Simulation summary

r2SCAN run on C54 TiSi2 finished: net moment = 0.00 μB per atom